Task: estimate the r2SCAN result for the (105) face of Hf₂Ta₂Rh intermetallic in #139.
Answer: E_surf 2.19 J/m²

Task: estimate the HSE06 result for InGeS₃ in #162.
Answer: enthalpy of formation -0.50 eV/atom